DFT results

rev-vdW-DF2//r2SCAN+rVV10 gives tetrakis(ethylmethylamido)hafnium adsorbed on a full inhibitor layer of ethanol (bound by EtOH + OH* → C2H5O* + H2O; 5.9 per nm²) on amorphous HfO2 with 6.7 OH/nm² (supercell area of 1.19 nm²) (remark: not checked against measurements; crowded by its periodic images; one patch of a glass that a learned potential made) a molecular adsorption energy (negative if bound) of -0.84 eV.